Simulation summary

CH₃NH* → CH₂NH* + H* on Cu(111)
functional: RPBE//rev-vdW-DF2
remark: not checked against measurements
reaction energy (each species adsorbed separately): 0.36 eV